Calculated properties

[GGA-PBEsol] zinc-blende Si0.5Ge0.5 (110) surface [F-43m], 7.9 Å film with H-terminated surfaces: ionization energy = 4.54 eV
[GGA-PBE] hexagonal SbNbS4 [P-6m2], Mo dopant on a Nb site (Mo(Nb)), 1 in every 4 substituted: electronic DOS in a window of about ±0.4 eV centered on the Fermi energy = 0.488 states/eV per atom
[GGA-PBE] hexagonal Sc3CuS3TeSe [P-6]: εs = 10.4
[LDA] Sb2Te3 [R-3m], sheet, 2 layers: CBM depth below vacuum = 3.72 eV
[LDA] monoclinic HfPtSe2Te2 [Pm], 2D sheet, 1 layer thick (remark: doubtful): work function Φ = 5.24 eV
[r2SCAN+D3(BJ)] rock-salt zinc oxide (110) surface, 10.7 Å thick: ionization energy = 5.20 eV [measured: ZnO (P63mc): ionisation energy 7.82 eV (photothreshold)]
[PBE+D3] cubic ordered KI0.75Cl0.25 [Pm-3m], Se dopant on a Cl site (Se(Cl)), 1 in every 4 substituted: M_tot per cell = 1 μB, largest local magnetic moment (spin contribution) = 0.856 μB
[GGA-PBE] monoclinic Ga4AlAsP2Sb2 [Cm]: E_f = -0.28 eV atom⁻¹
[GGA-PBE] CdSe (cadmium selenide), thin (10-10)-oriented layer, approximately 8 Å thick, with S on the outermost Se sites: mean NN distance = 2.519 Å, height difference Δz between the highest and lowest atoms = 5.086 Å, nearest-neighbour distance from a substitution site to the rest of the slab = 2.446 Å
[AM05] trigonal Fe5Co [P-3m1], Cu dopant on a Fe site (Cu(Fe)) (site 3 of 3), 20% Cu doping, in-plane biaxial strain of -0.8%, (0001) orientation (pseudocubic {111}): electronic DOS in a window of about ±0.4 eV centered on the Fermi energy = 1.132 states/eV per atom, electron spin polarization in an energy window around EF = -27.14 %, M_tot per cell = 11.14 μB, largest local magnetic moment (spin contribution) = 2.368 μB
[GGA-PBEsol] Cs3CuO [P63/mmc], N substituting for O, 1 in 6: theoretical maximum gap around the Fermi energy = 0.570 eV, theoretical energy gap between occupied and unoccupied states = 0.570 eV
[PW91] rhombohedral PtTe (11-20) surface [R-3m], 6.0 Å thick (remark: doubtful: it includes the strain energy of another functional's geometry): surface formation energy = 0.88 J/m^2
[PET-OMAD-S (machine-learned potential)] La2PN [P4/mmm]: mean atomic volume = 23.0 Å³/atom
[GGA-PBE] orthorhombic HfZr2CN2 (010) surface [Imm2], 6.9 Å thick: surface formation energy = 1.47 J/m^2
[GGA-PBE] rhombohedral HfNbCN [R3m], neutral B interstitial (B(i)), 28-atom supercell, referenced to the pure elements (remark: doubtful: it includes the strain energy of another functional's geometry): defect formation energy = 3.62 eV
[GGA-PBEsol] CoNiGeSi [P21/m], (010) surface, 9.7 Å film: surface formation energy = 2.05 J/m^2